First-principles data

CoSi₂(111) without adsorbates, its outer trilayer consisting of one Co plane between two Si planes, C atom (bonded to 3 C and N) of intact adsorbed tBuNH2, coverage 0.91 per nm²
functional: RPBE ΔSCF on r²SCAN+rVV10 geometries
remark: its lab check passed, but had no case like this
EB(C 1s) (EF = 0, calibrated to one experimental line): 286.62 eV

hydroxylated α-Al₂O₃ (0001) facet with bridge-bonded OH at a surface concentration of 15.3/nm², C atom (in C13H17HfO; bonded to H and 2 C; one of 3 alike) of the adsorbed product of the step O-H* + Hf(MeCp)2Me(OMe) → O-Hf(MeCp)2(OMe)* + CH4, coverage 0.73 per nm²
functional: PBEsol ΔSCF on r²SCAN+rVV10 geometries
remark: its lab check passed, but had no case like this; the product may have lower forms
C 1s XPS binding energy referred to the vacuum level of the surface before adsorption and calibrated to a single measured peak: 287.21 eV